Calculated properties

| Formula | Space group | Case | Functional | Remark | Result |
|---|---|---|---|---|---|
| AuAg3 | I4/mmm | In substituting for Au, 1 in 8 | r2SCAN | doubtful | substitution energy -0.1 eV |
| Ca$_4$Nb$_4$SnGe$_3$ | Amm2, No. 38 | - | r2SCAN | - | mean distance from Sn to its 9 nearest neighbours 3.018 Å |
| Ga$_6$PAs$_5$ | C2, No. 5 | - | r2SCAN | - | electron effective mass 0.06 m_e |
| SrCaNi$_4$Sn$_2$ | P-6m2, No. 187 | Sn-site In (In$_{Sn}$), site fraction 1/8 | SevenNet-l3i5 (machine-learned potential) | - | substitution energy 0.6 eV |
| Si4As3NO2 | P1 | - | PBEsol | - | onset of strong absorption (10 per μm) 2.318 eV; reflectance at 589 nm 30.68 %; refractive index at 589 nm 3.447; extinction coefficient at 589 nm 0.339; refractive index at 193 nm 1.735; extinction coefficient at 193 nm 1.946 |
| Mn$_4$GaAl$_5$ (100) | C2/m, No. 12 | film thickness 17.7 Å | optPBE-vdW | - | work function 4.6 eV |
| A15 V$_3$Pd | - | vanadium-site Mo (Mo$_{V}$), site fraction 1/24 | r²SCAN+SOC | - | density of states within about 0.4 eV of the Fermi level 1.259 states/eV per atom |
| RuTlF$_6$ (11-20) | R-3m, No. 166 | film thickness 11.5 Å | PBEsol | - | ionization potential 7.6 eV |
| Nb$_8$FeCo$_7$Si$_8$ | P-4m2, No. 115 | two widely spaced dopants | GAM | doubtful: the moment doesn't fit the electron count, so bands are partly filled on this k-mesh | net spin moment of the cell 1.343 μB; largest spin moment on one atom 0.725 μB |
| AgSn$_4$Se$_5$ (110) | I4/m, No. 87 | film thickness 13.0 Å | r²SCAN+D3(BJ)+SOC | doubtful: it includes the strain energy of another functional's geometry | surface energy 0.4 J/m2 |
| InSnSb | P3m1 | (11-20) surface, 6.4 Å film | r2SCAN | - | density of states within about 0.2 eV of the Fermi level 0.213 states/eV per atom |
| Mg$_3$CdF$_8$ | Cmmm, No. 65 | neutral vacancy on the Mg sublattice (V$_{Mg}$) (site 1 of 2), supercell of 24 atoms | r2SCAN | - | computed widest gap near the Fermi level 5.768 eV; computed gap between filled and empty levels 0.000 eV |
| YScTe3 | P21/m | (010) surface, 4.2 Å film | HSE06 | - | ionization potential 6.1 eV |
| ScGaO$_3$ | C2/c, No. 15 | O-site P (P$_{O}$) (next to 1 Ga and 2 Sc), site fraction 1/24 | r2SCAN | - | net spin moment of the cell 1 μB; largest spin moment on one atom 0.396 μB |
| α-ditantalum carbide | - | - | HSE06 | - | bulk modulus 279 GPa |
| manganese(II) titanate (100) | Pnma, No. 62 | film thickness 10.6 Å | PBEsol | not the ground state | largest spin moment on one atom 3.838 μB |
| TiIrCo$_4$ | F-43m, No. 216 | Co-site Rh (Rh$_{Co}$), site fraction 1/16 | rMS-RPBEl | doubtful | density of states within about 0.4 eV of the Fermi level 1.028 states/eV per atom; spin polarisation near the Fermi level -52.01 %; net spin moment of the cell 24.85 μB; largest spin moment on one atom 1.740 μB |
| MnAl$_2$ (010) | Fddd, No. 70 | film thickness 9.8 Å | PBEsol | - | work function 4.8 eV |
| Ca$_2$ZnGa$_6$ | C2/m, No. 12 | - | r2SCAN | - | lattice constant a 10.25 Å; lattice constant b 5.902 Å; lattice constant c 6.097 Å |
| Y$_8$C$_2$Bi$_3$Sb | Amm2, No. 38 | - | MACE-MPA-0 (machine-learned potential) | - | volume 26 Å³/atom |
| LaYLu$_2$O$_6$ | Pmn2$_1$, No. 31 | - | PBEsol | - | median energy of the optical transitions 8.218 eV; energy of mixing from LaLuO3 and YLuO3 in the Pnma structure 3.744 meV/atom; hole mass (harmonic mean over directions) 1.123 m_e |
| Ru$_3$Co$_3$Ni$_2$Al$_4$ | P2/m, No. 10 | - | LDA | - | density of states within about 0.4 eV of the Fermi level 1.046 states/eV per atom; spin polarisation near the Fermi level -4.50 %; largest spin moment on one atom 0.432 μB |
| CoSeBr | Pmmn, No. 59 | isolated sheet, 1L nanosheet | r²SCAN+rVV10 | - | cleavage energy 0.3 J/m2 |
| RuIr$_3$Co$_3$ | P6$_3$/m, No. 176 | - | PBEsol+DMFT | - | largest lasting moment of a d shell in the paramagnet 0.452 μB; largest instantaneous moment of a d shell 1.569 μB |
| VRuRhZn | F-43m | (110) surface, 8.4 Å film | HSE06 | - | computed band gap 0.0 eV |
| Hf$_2$ZrIrN | Cmcm, No. 63 | - | PBEsol | - | formation energy -1.2 eV/atom |
| Sc$_4$AsS$_3$ (100) | I4/mmm, No. 139 | film thickness 13.1 Å | WC | - | work function 3.0 eV |
| TiMnIrZn | F-43m, No. 216 | - | r2SCAN | - | formation energy -0.5 eV/atom |
| YSc$_7$N$_8$ | Pmmm, No. 47 | Sc-site Ti (Ti$_{Sc}$) (site 3 of 4), site fraction 1/14 | HSE06 | - | computed widest gap near the Fermi level 0.649 eV; computed gap between filled and empty levels 0.000 eV |
| ScInW$_2$O$_8$ | P-3m1, No. 164 | neutral vacancy on the W sublattice (V$_{W}$), relative to the pure elements, supercell of 36 atoms | MS-PBEl | doubtful: it includes the strain energy of another functional's geometry | formation energy 3.0 eV |
| CsLiSeO$_4$ | F-43m, No. 216 | - | TM | - | electron effective mass 0.58 m_e |
| Sc$_3$FeC$_4$ (100) | Immm, No. 71 | film thickness 5.0 Å | HISS | - | magnetic moment 0.5 μB/atom |